{"formula": "bare Rh(111) slab", "case": "C atom (in C4CrO4; bonded to O and Cr, and to Rh of the surface; C-O 1.21 Å, C-Cr 1.90 Å, C-surface Rh 2.10 Å) of reacted Cr(CO)6 (split into C4CrO4 (on Rh) and 2 × CO (on Rh)), coverage 1.01 per nm²", "xc": "RPBE ΔSCF on r2SCAN+rVV10 geometries", "remark": "its lab check passed, but had no case like this; other products may be lower", "C 1s binding energy (referenced to the Fermi level, calibrated to one measured line) [eV]": 285.14}
{"formula": "clean Si(100)-p(2×2) surface with asymmetric dimers", "case": "C atom (in C8H21N2Si; bonded to 3 C and N; C-C 1.52 to 1.53 Å, C-N 1.53 Å) of reacted SiH2(NHtBu)2 (split into C8H21N2Si (on Si) and H (on Si)), coverage 0.42 per nm²", "xc": "PBEsol ΔSCF on r2SCAN+rVV10 geometries", "remark": "its lab check passed, but had no case like this; other products may be lower", "E_B(C 1s) (adsorbate-free surface E_vac = 0, calibrated to one experimental line) [eV]": 291.59}
{"formula": "ZnO(0001) (wurtzite, hydroxylated, 5.6 bridging OH/nm²)", "case": "C atom (in C8H21N2Sn; bonded to 3 H and C; one of 3 alike) of the adsorbed product of the step O-H* + Sn(tBu)(NMe2)3 → O-Sn(tBu)(NMe2)2* + HNMe2, coverage 0.92 per nm²", "xc": "HSE06 ΔSCF on r2SCAN+rVV10 geometries", "remark": "its lab check passed, but had no case like this; the slab has an unscreened polarization field; the slab's own field lowers the top's lines by roughly 0.2 eV against the substrate's; the product may have lower forms", "E_B(C 1s) (adsorbate-free surface E_vac = 0, calibrated to one experimental line) [eV]": 288.36}
{"formula": "bare Al(111) slab", "case": "C atom (in C3H9Pt; bonded to 3 H and Pt; C-Pt 2.20 Å) of reacted Pt(MeCp)Me3 (split into C3H9Pt (on Al) and C6H7 (on Al)), coverage 0.91 per nm²", "xc": "RPBE ΔSCF on r2SCAN+rVV10 geometries", "remark": "its lab check passed, but had no case like this; other products may be lower", "C 1s binding energy (referenced to the Fermi level, calibrated to one measured line) [eV]": 283.87}
{"formula": "trimethylsilylated α-cristobalite SiO2(101) (2.4 OSiMe3/nm², 2.4 OH/nm²)", "case": "C atom (in a molecule with no bond to the surface; bonded to 3 H and C; one of 4 alike) of intact adsorbed Si(OEt)4, coverage 0.61 per nm²", "xc": "PBEsol ΔSCF on r2SCAN+rVV10 geometries", "remark": "its lab check passed, but had no case like this; one of several forms of this termination", "E_B(C 1s) (adsorbate-free surface E_vac = 0, calibrated to one experimental line) [eV]": 289.66}
{"formula": "fully oxygen-covered TiN(111), with the O adatoms extending the N sublattice and a third of them carrying H", "case": "C atom (in C11H24HfN3, which has no bond to the surface; bonded to H, 2 C and Hf; one of 5 alike) of reacted HfCp(NMe2)3 (turned into C11H24HfN3 (with H from the slab, with no bond to the surface)), coverage 0.62 per nm²", "xc": "PBEsol ΔSCF on r2SCAN+rVV10 geometries", "remark": "its lab check passed, but had no case like this; an idealized termination; other products may be lower; the hole is probably overscreened in this small cell; a charge-transfer final state, so the main line may lie higher", "C 1s binding energy (referenced to the Fermi level, calibrated to one measured line) [eV]": 285.86}
{"formula": "clean (110)-oriented RuAl surface", "case": "C atom (bonded to 2 H and C, and to Ru of the surface) of intact adsorbed (2,4-dimethylpentadienyl)(ethylcyclopentadienyl)ruthenium, coverage 1.00 per nm²", "xc": "PBEsol ΔSCF on r2SCAN+rVV10 geometries", "remark": "its lab check passed, but had no case like this; partly dissociated, with a bond stretched by over 18%", "C 1s binding energy (referenced to the Fermi level, calibrated to one measured line) [eV]": 283.98}
{"formula": "bare W(110) slab", "case": "C atom (in C4H10AlO; bonded to 3 H and C; one of 2 alike) of the adsorbed product of the step AlMe2(OiPr) → AlMe(OiPr)* + Me*, coverage 0.88 per nm²", "xc": "PBEsol ΔSCF on r2SCAN+rVV10 geometries", "remark": "its lab check passed, but had no case like this; the product may have lower forms", "C 1s binding energy (referenced to the Fermi level, calibrated to one measured line) [eV]": 284.93}
{"formula": "bare Mo(110) slab", "case": "C atom (bonded to H and 2 C, and to 2 Mo of the surface) of intact adsorbed Mo(C6H6)2, coverage 0.89 per nm²", "xc": "PBEsol ΔSCF on r2SCAN+rVV10 geometries", "remark": "its lab check passed, but had no case like this; partly dissociated, with a bond stretched by over 18%", "C 1s binding energy (referenced to the Fermi level, calibrated to one measured line) [eV]": 284.68}
{"formula": "β-Ga2O3 (010) surface without adsorbates", "case": "C atom (in C6H16NSi; bonded to H, N and 2 C; C-N 1.51 Å, C-C 1.52 to 1.53 Å) of reacted SiH3(NiPr2) (split into C6H16NSi (on Ga and O) and H (on Ga)), coverage 0.73 per nm²", "xc": "HSE06 ΔSCF on r2SCAN+rVV10 geometries", "remark": "its lab check passed, but had no case like this; the surface is metastable, as it has a lower form; other products may be lower", "E_B(C 1s) (adsorbate-free surface E_vac = 0, calibrated to one experimental line) [eV]": 291.41}
{"formula": "amorphous Si3N4 slab terminated by NH2 (4.3 nm⁻²) and NH (4.3 nm⁻²)", "case": "C atom (in C11H20O2; bonded to 4 C; C-C 1.52 to 1.54 Å) of reacted 2,2,6,6-tetramethyl-3,5-heptanedione (enol) (inserted into a surface Si-N bond), coverage 0.43 per nm²", "xc": "PBEsol ΔSCF on r2SCAN+rVV10 geometries", "remark": "its lab check passed, but had no case like this; one small patch, and a learned potential made the glass; the surface is metastable, as it has a lower form; other products may be lower", "E_B(C 1s) (adsorbate-free surface E_vac = 0, calibrated to one experimental line) [eV]": 289.81}
{"formula": "hydroxylated m-ZrO2(-111) slab with 4.5 bridge-bonded OH per nm² of surface", "case": "C atom (bonded to H and 2 N; C-N 1.33 to 1.34 Å) of intact adsorbed 1,2,4-triazole, coverage 0.75 per nm²", "xc": "PBEsol ΔSCF on r2SCAN+rVV10 geometries", "remark": "its lab check passed, but had no case like this", "E_B(C 1s) (adsorbate-free surface E_vac = 0, calibrated to one experimental line) [eV]": 291.71}
{"formula": "aminated m-HfO2(001) with 3.8 bridging NH2/nm² and 3.8 bridging OH/nm²", "case": "C atom (bonded to 3 H and C) of intact adsorbed EtOH, coverage 0.95 per nm²", "xc": "r2SCAN ΔSCF on r2SCAN+rVV10 geometries", "remark": "its lab check passed, but had no case like this; the surface is metastable, as it has a lower form", "E_B(C 1s) (adsorbate-free surface E_vac = 0, calibrated to one experimental line) [eV]": 290.47}
{"formula": "clean NiSi(010) (Pnma setting, b the shortest axis)", "case": "C atom (in C2H6N; bonded to 3 H and N; one of 2 alike) of reacted Ta(NMe2)5 (split into C8H24N4Ta (on Ni and Si) and C2H6N (on Ni and Si)), coverage 0.44 per nm²", "xc": "PBEsol ΔSCF on r2SCAN+rVV10 geometries", "remark": "its lab check passed, but had no case like this; the thin slab distorts; the surface is metastable, as it has a lower form; other products may be lower", "C 1s binding energy (referenced to the Fermi level, calibrated to one measured line) [eV]": 285.68}
{"formula": "bare 4H-SiC(11-20)", "case": "C atom (in CH3; bonded to 3 H, and to C of the surface) of reacted InMe3 (split into CH3In (on C and Si), CH3 (on Si) and CH3 (on C)), coverage 0.93 per nm²", "xc": "r2SCAN ΔSCF on r2SCAN+rVV10 geometries", "remark": "its lab check passed, but had no case like this; other products may be lower", "E_B(C 1s) (adsorbate-free surface E_vac = 0, calibrated to one experimental line) [eV]": 289.93, "C 1s CLS relative to the substrate component [eV]": 2.13, "initial-state contribution to the C 1s core-level shift relative to the substrate peak [eV]": 1.01, "final-state relaxation term in BE(C 1s) − BE(substrate C 1s) [eV]": 1.12}
{"formula": "(100)-oriented Si0.5Ge0.5 with a bare surface (tilted dimers, p(2×2) superstructure)", "case": "C atom (in C4H10AlO; bonded to H, O and 2 C) of reacted AlMe2(OiPr) (split into C4H10AlO (on Ge and Si) and CH3 (on Si)), coverage 0.82 per nm²", "xc": "r2SCAN ΔSCF on r2SCAN+rVV10 geometries", "remark": "its lab check passed, but had no case like this; one random arrangement of the alloy; other products may be lower; less sure, as electrons probably drifted into a level that the hole pulls down", "E_B(C 1s) (adsorbate-free surface E_vac = 0, calibrated to one experimental line) [eV]": 292.18}